Simulation summary

Within PBEsol on r2SCAN+rVV10 geometries, Pb in place of Ba at the 180° domain wall on (100) in tetragonal BaTiO3 (with a and b clamped to SrTiO3, charge 0, defect at (0, 0, 0) of the non-polar parent's cell, one defect per 65 Å² of wall, wall moving held flat) (remark: not checked against measurements; the defect partly reverses its neighbours) is found to have an easier-direction activation barrier for a domain-wall step across the defect of 0.281 eV, an activation energy of the single wall step that crosses the defect, taken in the harder direction of 0.398 eV, an E<sub>a</sub> for domain-wall motion past the defect (overall, easy direction) of 0.398 eV and an overall energy barrier for the domain wall to pass the defect, harder direction of 0.399 eV.
Sn_Zn at the 180° (21-30) domain wall in wurtzite ZnO (an IDB* broken by a kink at every 2.5 cells, which steps forward by shifting these kinks along, carrying one defect of charge +2 on every 89 Å² of wall) was studied in LDA on r2SCAN+rVV10 geometries (remark: not checked against measurements; uncorrected for its images' field, which can attract the wall), where its easier-direction activation barrier for a domain-wall step across the defect equals 0.149 eV, its activation energy of the single wall step that crosses the defect, taken in the harder direction equals 0.152 eV, its E<sub>a</sub> for domain-wall motion past the defect (overall, easy direction) equals 0.834 eV and its overall energy barrier for the domain wall to pass the defect, harder direction equals 0.837 eV.
Ba_Al at the 180° (11-20) domain wall in wurtzite AlN (a-plane (armchair) inversion domain boundary, q = -1, one defect in every 107 Å² of boundary, no bowing during motion) was studied in LDA on r2SCAN+rVV10 geometries (remark: not checked against measurements; uncorrected for its images' field, which can attract the wall), where its easier-direction activation barrier for a domain-wall step across the defect equals 2.006 eV, its activation energy of the single wall step that crosses the defect, taken in the harder direction equals 2.006 eV, its E<sub>a</sub> for domain-wall motion past the defect (overall, easy direction) equals 2.359 eV and its overall energy barrier for the domain wall to pass the defect, harder direction equals 2.360 eV.
Within r2SCAN+rVV10, N in place of O at the 180° domain wall on (010) in polar orthorhombic (Pca21) Hf0.5Zr0.5O2 (with the tetragonal pattern kept and the polar layers in register, cations ordered in planes that alternate along c, at -2% biaxial strain across the polar axis, charge -1, defect at (0.25, 0.75, 0.25) of the non-polar parent's cell, 3-fold O site, one defect per 53 Å² of wall, wall moving with oxygen staying in its cation tetrahedron) (remark: not checked against measurements; uncorrected for its images' field, which can attract the wall) is found to have an easier-direction activation barrier for a domain-wall step across the defect of 0.009 eV, an E<sub>a</sub> for domain-wall motion past the defect (overall, easy direction) of 0.577 eV and an overall energy barrier for the domain wall to pass the defect, harder direction of 0.609 eV.